{"compound": "trigonal Mo4S2SeTe5", "space_group": "P3m1", "system": "+1% [11-20] uniaxial strain", "method": "rev-vdW-DF2", "energy difference ΔE with respect to the unstrained lattice [meV/atom]": 0.810, "uniaxial stress (tension positive) [GPa]": 1.275}
{"compound": "orthorhombic ordered Ga0.75Al0.25Sb", "space_group": "Amm2", "system": "-2% [010] uniaxial strain", "method": "DFT (LDA)", "energy difference ΔE with respect to the unstrained lattice [meV/atom]": 3.157, "uniaxial stress (tension positive) [GPa]": -1.778}
{"compound": "tetragonal InGa2Al2As5", "space_group": "I-4m2", "system": "under biaxial strain of +3% in the (001) plane, other dimensions fixed", "method": "GFN1-xTB (tight binding)", "energy difference ΔE with respect to the unstrained lattice [meV/atom]": 16.45, "⟨σ∥⟩ (tension positive) [GPa]": 3.489}
{"compound": "monoclinic ordered Sc0.8In0.2N", "space_group": "C2/m", "system": "+1.6% strain along [001], no Poisson relaxation", "method": "DFT-PBEsol", "energy difference ΔE with respect to the unstrained lattice [meV/atom]": 3.506, "uniaxial stress (tension positive) [GPa]": 6.405}
{"compound": "Ru4GeSi3", "space_group": "R3", "system": "-1.5% uniaxial strain along [0001]", "method": "DFT-PBE", "energy difference ΔE with respect to the unstrained lattice [meV/atom]": 3.087, "uniaxial stress (tension positive) [GPa]": -4.791}
{"compound": "tetragonal iron trigallide", "space_group": "P4_2/mnm", "system": "(001) in-plane biaxial strain of +1.5%", "method": "PET-MAD-S 1.6+D3(BJ) (machine-learned potential)", "energy difference ΔE with respect to the unstrained lattice [meV/atom]": 3.623, "⟨σ∥⟩ (tension positive) [GPa]": 2.527}
{"compound": "InSbTe3", "system": "freestanding sheet, biaxial in-plane strain ε = +1.6%", "method": "MACE-MPA-0 (machine-learned potential)", "energy difference ΔE with respect to the unstrained lattice [meV/atom]": 3.231, "average in-plane stress σ2D (+ tensile, − compressive) [N/m]": 0.971}
{"compound": "rhombohedral In3AlPAs3", "space_group": "R3m", "system": "(0001) in-plane biaxial strain of -0.75%", "method": "PET-OMat-S+D3(BJ) (machine-learned potential)", "energy difference ΔE with respect to the unstrained lattice [meV/atom]": 1.249, "⟨σ∥⟩ (tension positive) [GPa]": -0.994}
{"compound": "tetragonal Ba2ZrTiO6", "space_group": "P4/mmm", "system": "+1.2% [110] uniaxial strain", "method": "rigid-ion Morse (force field)", "energy difference ΔE with respect to the unstrained lattice [meV/atom]": 1.500, "uniaxial stress (tension positive) [GPa]": 2.880}
{"compound": "rhombohedral Hf2Nb2CrN5", "space_group": "R3m", "system": "(0001) in-plane biaxial strain of -4.5%", "method": "SevenNet-0 (machine-learned potential)", "energy difference ΔE with respect to the unstrained lattice [meV/atom]": 33.05, "⟨σ∥⟩ (tension positive) [GPa]": -10.74}
{"compound": "SiO2", "space_group": "C2", "system": "-1% uniaxial strain along [010]", "method": "MACE-MPA-0+D3(BJ) (machine-learned potential)", "energy difference ΔE with respect to the unstrained lattice [meV/atom]": 0.359, "uniaxial stress (tension positive) [GPa]": -0.661}
{"compound": "antifluorite lithium sulfide", "system": "(001) in-plane biaxial strain of -1%", "method": "AM05", "energy difference ΔE with respect to the unstrained lattice [meV/atom]": 0.921, "⟨σ∥⟩ (tension positive) [GPa]": -0.962}
{"compound": "rhombohedral ScZnInO4", "space_group": "R3m", "system": "(0001) in-plane biaxial strain of +3%", "method": "SevenNet-l3i5 (machine-learned potential)", "energy difference ΔE with respect to the unstrained lattice [meV/atom]": 18.85, "⟨σ∥⟩ (tension positive) [GPa]": 7.251}
{"compound": "hexagonal ScMg2Se3F", "space_group": "P-6m2", "system": "(0001) in-plane biaxial strain of +1.5%", "method": "DFT-PBEsol", "energy difference ΔE with respect to the unstrained lattice [meV/atom]": 4.266, "⟨σ∥⟩ (tension positive) [GPa]": 2.556}
{"compound": "BaSrTi2O6", "space_group": "Cm", "system": "+4.5% biaxial strain in the (001) plane, other dimensions held", "method": "DFT-PBEsol", "energy difference ΔE with respect to the unstrained lattice [meV/atom]": 34.29, "⟨σ∥⟩ (tension positive) [GPa]": 8.649}
{"compound": "tetragonal PdNi3", "space_group": "P4/mmm", "system": "-3.6% [110] uniaxial strain", "method": "CHGNet 0.3.0 (machine-learned potential)", "energy difference ΔE with respect to the unstrained lattice [meV/atom]": 5.005, "uniaxial stress (tension positive) [GPa]": -3.338}
{"compound": "orthorhombic barium chloride", "space_group": "Pnma", "system": "under biaxial strain of -3.6% in the (001) plane, other dimensions fixed", "method": "DFT-PBEsol", "energy difference ΔE with respect to the unstrained lattice [meV/atom]": 19.34, "⟨σ∥⟩ (tension positive) [GPa]": -3.235}
{"compound": "rhombohedral Li4Mg2PbSn", "space_group": "R-3m", "system": "-1.5% [0001] uniaxial strain", "method": "MACE-MPA-0 (machine-learned potential)", "energy difference ΔE with respect to the unstrained lattice [meV/atom]": 1.008, "uniaxial stress (tension positive) [GPa]": -1.160}
{"compound": "In3P2Sb", "space_group": "P3m1", "system": "+2% biaxial strain in the (0001) plane", "method": "DFT-r2SCAN", "energy difference ΔE with respect to the unstrained lattice [meV/atom]": 8.002, "⟨σ∥⟩ (tension positive) [GPa]": 2.207}
{"compound": "Ti2MoIrSi4", "space_group": "Pm", "system": "-4.5% biaxial strain in the (001) plane", "method": "PET-MAD-S 1.6 (machine-learned potential)", "energy difference ΔE with respect to the unstrained lattice [meV/atom]": 39.92, "⟨σ∥⟩ (tension positive) [GPa]": -8.386}
{"compound": "orthorhombic aluminum tantalate", "space_group": "Cmmm", "system": "(100) in-plane biaxial strain of +2%", "method": "DFT-PBEsol", "energy difference ΔE with respect to the unstrained lattice [meV/atom]": 14.79, "⟨σ∥⟩ (tension positive) [GPa]": 10.89}
{"compound": "Sn5SbAs6", "space_group": "Cm", "system": "+1% biaxial strain in the (100) plane, other dimensions held", "method": "vdW-DF-cx", "remark": "doubtful: it includes the strain energy of another functional's geometry", "energy difference ΔE with respect to the unstrained lattice [meV/atom]": 8.532}
{"compound": "CuGaW2O8", "space_group": "P2", "system": "-1.5% biaxial strain in the (001) plane", "method": "PET-MAD-S 1.6+D3(BJ) (machine-learned potential)", "energy difference ΔE with respect to the unstrained lattice [meV/atom]": 3.723, "⟨σ∥⟩ (tension positive) [GPa]": -3.895}
{"compound": "monoclinic Na4SnO3", "space_group": "Cc", "system": "(100) in-plane biaxial strain of -0.8%", "method": "MACE-MPA-0+D3(BJ) (machine-learned potential)", "energy difference ΔE with respect to the unstrained lattice [meV/atom]": 0.491, "⟨σ∥⟩ (tension positive) [GPa]": -0.612}